## amorphous In-Ga oxide (In:Ga = 1:5), O atom (bonded to 2 In and 1 Ga; to 2 In and 2 Ga without the defect; 2.73 Å from the defect) at interstitial H (charge -1; as a hydroxyl; nearest metals Ga at 2.4 Å, Ga at 2.4 Å, In at 2.5 Å, In at 2.6 Å and Ga at 3.0 Å)
DFT-r2SCAN results
remark: such values missed their lab check; a learned potential made the glass; metals trap two of the electrons, and in HSE06 such forms are almost never as stable as charge +1
quadrupole coupling C_Q of ¹⁷O: 4.74 MHz
field-gradient asymmetry η: 0.57

## amorphous 2:2:1 indium-gallium-zinc oxide, O atom (bonded to 1 In, 1 Ga and 1 Zn at 1.82 to 2.17 Å), defect-free, quenched sample 6
LAK on r²SCAN geometries results
remark: such values missed their lab check; a learned potential made the glass
quadrupole coupling C_Q of ¹⁷O: 4.15 MHz

## a-InGaZnO4 at a low density of 5.24 g/cm³, O atom (bonded to 1 In, 1 Ga and 2 Zn at 1.94 to 2.22 Å), defect-free, quenched sample 1
HSE06 on r²SCAN geometries results
remark: such values missed their lab check; a learned potential made the glass; the sign means little, as η is near 1
quadrupole coupling C_Q of ¹⁷O: 2.64 MHz

## amorphous 1:3:2 indium-gallium-zinc oxide, O atom (bonded to 2 In, 1 Ga and 1 Zn at 1.86 to 2.39 Å), defect-free, quenched sample 2
r²SCAN with semicore states results
remark: such values missed their lab check; a learned potential made the glass
quadrupole coupling C_Q of ¹⁷O: -2.47 MHz